CuMn$_2$F$_6$ (space group P2, No. 3), element: Cu
functional: r2SCAN+U+V (U and V by linear response)
DFT+U+V bandgap E$_g$ (r2SCAN functional): 3.56 eV

NaMn$_2$InS$_4$ (space group P$\bar{3}$m1, No. 164), element: Mn
functional: r2SCAN+U+V (U and V by linear response)
DFT+U+V bandgap E$_g$ (r2SCAN functional): 2.45 eV

NiCoF$_6$ (space group R$\bar{3}$, No. 148), element: Co
functional: r2SCAN+U+V (U and V by linear response)
DFT+U+V bandgap E$_g$ (r2SCAN functional): 2.44 eV

FeCr3S6 (space group P-1), element: Fe
functional: r2SCAN+U+V (U and V by linear response)
DFT+U+V bandgap E$_g$ (r2SCAN functional): 0.76 eV